DFT results

DFT-r2SCAN run on tetragonal MgTa2O6 (magnesium tantalate) (No. 136), manganese replacing magnesium, sublattice concentration 1/4 (remark: doubtful: differences from other cells or methods may come from unequal k-meshes, smearings or other settings) finished: largest spin moment on one atom = 4.277 μB
DFT-r2SCAN run on tetragonal Ga3V (No. 139), mercury replacing gallium (site 2 of 2), sublattice concentration 1/27 finished: density of states within about 0.4 eV of the Fermi level = 0.282 states/eV per atom
TASK run on half-Heusler lithium magnesium nitride(110) slab, 8.8 Å slab finished: electron affinity = 1.10 eV
r2SCAN+D3(BJ) run on monoclinic NbBaP2O8 (No. 12), sulfur replacing oxygen (site 2 of 3), sublattice concentration 1/24 (remark: doubtful: the average over energy may be far from the value at the Fermi level itself, and can even change the other way) finished: density of states within about 0.4 eV of the Fermi level = 0.451 states/eV per atom
rev-vdW-DF2 run on Ru3Ir2 (P-6m2), Mn substituting for Ir (site 2 of 2), 25% Mn finished: density of states within about 0.4 eV of the Fermi level = 0.908 states/eV per atom
r2SCAN+rVV10 run on monoclinic MoW3Nb3 (No. 8), bismuth replacing tungsten (site 1 of 3), sublattice concentration 1/12 finished: density of states within about 0.4 eV of the Fermi level = 0.647 states/eV per atom
OFR2 run on rocksalt titanium nitride, yttrium replacing titanium, sublattice concentration 1/16 finished: density of states within about 0.4 eV of the Fermi level = 0.394 states/eV per atom
rVV10 run on trigonal Mo3TiS4Se4 (No. 156), chlorine replacing sulfur (site 1 of 4), sublattice concentration 1/16 finished: substitution energy = 0.88 eV
DFT-HSE06 run on orthorhombic PtLaMg2(010) slab (No. 63), 10.3 Å slab finished: calculated band gap = 0.00 eV
MS-PBEl run on rhombohedral V3TaTi4C4 (No. 160) finished: density of states within about 0.4 eV of the Fermi level = 0.756 states/eV per atom
DFT (LDA) run on orthorhombic ordered GaP0.6As0.4(100) slab (No. 44), 7.8 Å slab finished: electron affinity = 4.18 eV
DFT-HSE06 run on rhombohedral GaIn2P3 (No. 146), neutral vacant phosphorus site (site 1 of 4), 24-atom cell, chemical potentials of the pure elements (remark: doubtful: it includes the strain energy of another functional's geometry) finished: formation energy = 2.71 eV
DFT-PBEsol run on tetragonal BiPd6Ti (No. 123), neutral vacant palladium site (next to 2 Bi, 8 Pd and 2 Ti), periodic cell with 32 atoms finished: density of states within about 0.4 eV of the Fermi level = 0.538 states/eV per atom
DFT-HSE06 run on TiMo2Al (F-43m), (110) surface, 11.0 Å film finished: work function = 4.54 eV
DFT-PBEsol run on tetragonal BiAuSr2 (No. 123), neutral vacant gold site, 32-atom cell, chemical potentials of the pure elements finished: formation energy = 0.73 eV
MACE-MPA-0 (machine-learned potential) run on trigonal Al5Co(10-10) slab (No. 164), 9.7 Å slab finished: surface energy = 1.05 J/m²
DFT-HSE06 run on Ca6Zn5Sn (Immm) (remark: doubtful: it includes the strain energy of another functional's geometry) finished: formation energy = -0.28 eV per atom
r2SCAN+rVV10 run on triclinic CoSb2F12 (cobalt(II) hexafluoroantimonate) (No. 2) finished: volume = 12.8 Å³ per atom
DFT-PBEsol run on MgSnP, (10-11) film, about 8 Å thick (on the ordered crystal's own axes) finished: density of states within about 0.2 eV of the Fermi level = 0.468 states/eV per atom
DFT (LDA) run on orthorhombic CuMgAs (No. 62) finished: calculated gap between filled and empty levels = 0.000 eV
DFT-r2SCAN run on In3Al3P4As2 (P3m1), neutral In vacancy (site 1 of 3), 36-atom cell finished: calculated gap between filled and empty levels = 0.000 eV
DFT-r2SCAN run on In3Al5N8 (Cm), neutral In vacancy (site 3 of 3), 48-atom cell finished: mean outward shift of the defect site's first shell of neighbours = 0.016 Å, largest shift of a host atom = 0.122 Å
DFT-HSE06 run on CuAlSnSe4 (I-4), Br substituting for Se, 1 in 20 finished: lattice constant a = 5.664 Å, lattice constant c = 11.26 Å, mean distance from the doped site to its 3 nearest neighbours = 2.749 Å, change in volume per atom = 1.423 %
r2SCAN-L run on tetragonal CuIr9V2 (No. 123), neutral vacant iridium site (site 4 of 4), periodic cell with 48 atoms finished: density of states within about 0.4 eV of the Fermi level = 0.804 states/eV per atom